Within HISS, Si on Hf's site near the interface of monoclinic HfO2(001) on amorphous SiO2 (interface 1 + 3.9 Å into m-HfO$_2$, 7 oxygen neighbours) (remark: one site in one model; includes a wider rearrangement of the stack; involves a charge at which the stack's own anions bond to each other; the same calculation in HSE06 missed its lab check) is found to have a transition level above valence band of monoclinic HfO2 (+2/0) of 2.08 eV.